Calculated properties

triclinic ScSeS in #2 / r²SCAN, of the electrons alone, at long wavelengths / real part of the refractive index 3.087 / linear birefringence 0.723
tetragonal Na2LaNbO5 in #129 / r2SCAN / theoretical density 4.37 g/cc / formation energy ΔEcp relative to the most competing phases 54 meV per atom / E_coh 5.82 eV/atom
monoclinic HfTaO3N in #14 / r2SCAN / theoretical density 10.53 g/cc / formation energy ΔEcp relative to the most competing phases 3 meV per atom / E_coh 7.59 eV/atom
Ba4Nb3F20 in Cc / r2SCAN (remark: the magnetic order is undecided) / largest local moment 0.51 μB / saturation magnetic polarisation Js 0.08 T / E(lowest non-FM order) − E(FM) 0.0 meV per magnetic atom
tetragonal UPt6Sn in #123 / r2SCAN / theoretical density 18.50 g/cc / formation energy ΔEcp relative to the most competing phases 43 meV per atom / E_coh 5.94 eV/atom / total DOS at the Fermi energy 0.43 per eV per atom
orthorhombic Li2BiSbS4(1 0 3) surface in #31 / r²SCAN+D4 / surface energy γ 0.44 J/m2
CsCl-type CoAl, hydrogen interstitial / PBEsol / binding energy of an extra hydrogen atom to the host lattice -0.67 eV / volume occupied by a single inserted H atom 3.5 Å3 / net cell magnetic moment change ΔM for one added H atom 0.00 μB
tetragonal ZnSe2 in #84 / r²SCAN+rVV10 / modulus of rigidity 10 GPa / Young's modulus (Y) 26 GPa